- rhombohedral Y3Ni2 (space group R-3): DFT-r2SCAN absorption of a small sphere in water (400 to 700 nm) 17 μm²/μm³, absorption of a small sphere in water (700 to 1350 nm) 5.2 μm²/μm³
- ScCo2BC (space group Cmcm): DFT-r2SCAN absorption of a small sphere in water (400 to 700 nm) 14 μm²/μm³, absorption of a small sphere in water (700 to 1350 nm) 4.9 μm²/μm³
- hexagonal La2RuAl3 (space group P63/mmc): DFT-r2SCAN absorption of a small sphere in water (400 to 700 nm) 12 μm²/μm³, absorption of a small sphere in water (700 to 1350 nm) 3.8 μm²/μm³
- monoclinic Mg2Zn3Al2 (space group C2/m): DFT-r2SCAN absorption of a small sphere in water (400 to 700 nm) 4.6 μm²/μm³, absorption of a small sphere in water (700 to 1350 nm) 1.4 μm²/μm³
- MgCuAu2 (space group P4/mmm): DFT-r2SCAN absorption of a small sphere in water (400 to 700 nm) 21 μm²/μm³, absorption of a small sphere in water (700 to 1350 nm) 2.0 μm²/μm³
- orthorhombic Nb3GaSi (space group Cmmm): DFT-r2SCAN absorption of a small sphere in water (400 to 700 nm) 12 μm²/μm³, absorption of a small sphere in water (700 to 1350 nm) 4.9 μm²/μm³
- tetragonal CrN (space group I41md): DFT-r2SCAN absorption of a small sphere in water (400 to 700 nm) 12 μm²/μm³, absorption of a small sphere in water (700 to 1350 nm) 4.9 μm²/μm³
- trigonal BaCaMg2Ga2 (space group P-3m1): DFT-r2SCAN absorption of a small sphere in water (400 to 700 nm) 18 μm²/μm³, absorption of a small sphere in water (700 to 1350 nm) 7.3 μm²/μm³
- tetragonal SrPdCuSn2 (space group I-4m2): DFT-r2SCAN absorption of a small sphere in water (400 to 700 nm) 23 μm²/μm³, absorption of a small sphere in water (700 to 1350 nm) 8.7 μm²/μm³
- orthorhombic SrIrAl4 (space group Pmma): DFT-r2SCAN absorption of a small sphere in water (400 to 700 nm) 11 μm²/μm³, absorption of a small sphere in water (700 to 1350 nm) 5.8 μm²/μm³
- hexagonal Sc4SiC2S (space group P-6m2): DFT-r2SCAN absorption of a small sphere in water (400 to 700 nm) 18 μm²/μm³, absorption of a small sphere in water (700 to 1350 nm) 4.5 μm²/μm³
- tetragonal BaB2C2 (space group P4/mbm): DFT-r2SCAN absorption of a small sphere in water (400 to 700 nm) 15 μm²/μm³, absorption of a small sphere in water (700 to 1350 nm) 6.1 μm²/μm³
- monoclinic Hf3Ni7Si4 (space group C2/m): DFT-r2SCAN absorption of a small sphere in water (400 to 700 nm) 15 μm²/μm³, absorption of a small sphere in water (700 to 1350 nm) 5.3 μm²/μm³
- monoclinic ordered Zr2In0.5Al0.5 (space group C2/m): DFT-r2SCAN absorption of a small sphere in water (400 to 700 nm) 13 μm²/μm³, absorption of a small sphere in water (700 to 1350 nm) 5.0 μm²/μm³
- tetragonal Sr2Cu3As4 (space group P-4m2): DFT-r2SCAN absorption of a small sphere in water (400 to 700 nm) 13 μm²/μm³, absorption of a small sphere in water (700 to 1350 nm) 6.3 μm²/μm³
- orthorhombic Ba2Ga3Si (space group Fmmm): DFT-r2SCAN absorption of a small sphere in water (400 to 700 nm) 12 μm²/μm³, absorption of a small sphere in water (700 to 1350 nm) 4.4 μm²/μm³
- monoclinic SrCuZn11 (space group C2/m): DFT-r2SCAN absorption of a small sphere in water (400 to 700 nm) 9.9 μm²/μm³, absorption of a small sphere in water (700 to 1350 nm) 2.7 μm²/μm³
- tetragonal Ba5Rh2Ag (space group I4/mcm): DFT-r2SCAN absorption of a small sphere in water (400 to 700 nm) 21 μm²/μm³, absorption of a small sphere in water (700 to 1350 nm) 7.0 μm²/μm³
- monoclinic V8GaC4 (space group C2/m): DFT-r2SCAN absorption of a small sphere in water (400 to 700 nm) 12 μm²/μm³, absorption of a small sphere in water (700 to 1350 nm) 4.2 μm²/μm³
- tetragonal Fe2NiAu (space group P4/mmm): DFT-r2SCAN absorption of a small sphere in water (400 to 700 nm) 16 μm²/μm³, absorption of a small sphere in water (700 to 1350 nm) 5.1 μm²/μm³
- tetragonal Sr2Rh4GaGe3 (space group P-4m2): DFT-r2SCAN absorption of a small sphere in water (400 to 700 nm) 24 μm²/μm³, absorption of a small sphere in water (700 to 1350 nm) 5.3 μm²/μm³
- tetragonal Ca2Au7Ga (space group P-4m2): DFT-r2SCAN absorption of a small sphere in water (400 to 700 nm) 29 μm²/μm³, absorption of a small sphere in water (700 to 1350 nm) 4.5 μm²/μm³
- TaVPt2 (space group P4/mmm): DFT-r2SCAN absorption of a small sphere in water (400 to 700 nm) 12 μm²/μm³, absorption of a small sphere in water (700 to 1350 nm) 4.2 μm²/μm³
- cubic Y4PtZn (space group F-43m): DFT-r2SCAN absorption of a small sphere in water (400 to 700 nm) 18 μm²/μm³, absorption of a small sphere in water (700 to 1350 nm) 5.7 μm²/μm³
- monoclinic Mg8PdGa2 (space group C2/m): DFT-r2SCAN absorption of a small sphere in water (400 to 700 nm) 9.4 μm²/μm³, absorption of a small sphere in water (700 to 1350 nm) 3.0 μm²/μm³
- hexagonal La3RhIn5 (space group P-62m): DFT-r2SCAN absorption of a small sphere in water (400 to 700 nm) 14 μm²/μm³, absorption of a small sphere in water (700 to 1350 nm) 4.4 μm²/μm³
- NdOs4Sb12 (space group Im-3): DFT-r2SCAN absorption of a small sphere in water (400 to 700 nm) 7.3 μm²/μm³, absorption of a small sphere in water (700 to 1350 nm) 2.5 μm²/μm³
- cubic V3Sn (space group Pm-3n): DFT-r2SCAN absorption of a small sphere in water (400 to 700 nm) 11 μm²/μm³, absorption of a small sphere in water (700 to 1350 nm) 3.9 μm²/μm³
- tetragonal La5PdAg4 (space group P4/mmm): DFT-r2SCAN absorption of a small sphere in water (400 to 700 nm) 25 μm²/μm³, absorption of a small sphere in water (700 to 1350 nm) 8.6 μm²/μm³
- Ba2Au4Ga3Bi (space group P-4m2): DFT-r2SCAN absorption of a small sphere in water (400 to 700 nm) 21 μm²/μm³, absorption of a small sphere in water (700 to 1350 nm) 5.3 μm²/μm³
- orthorhombic Ba3Pt2Sb3 (space group Cmcm): r²SCAN+rVV10 absorption of a small sphere in water (400 to 700 nm) 13 μm²/μm³, absorption of a small sphere in water (700 to 1350 nm) 9.9 μm²/μm³
- trigonal Y2Au6In (space group P-3m1): DFT-r2SCAN absorption of a small sphere in water (400 to 700 nm) 26 μm²/μm³, absorption of a small sphere in water (700 to 1350 nm) 4.1 μm²/μm³